## the gas-phase dissociative electron attachment e⁻ + PH2(hmds) → PH(hmds) + H⁻, hmds: bis(trimethylsilyl)amido
ωB97M-V//ωB97X-D3(BJ) results
remark: not checked against measurements
E$_{th}$ (thermochemical, 0 K): 2.41 eV

## the gas-phase ion-pair formation e⁻ + As(NH2)(OtBu)2 → As(OtBu)2⁺ + NH2⁻ + e⁻
B2GP-PLYP-D3(BJ)//ωB97X-D3(BJ) results
remark: not checked against measurements
E$_{th}$ (thermochemical, 0 K): 8.66 eV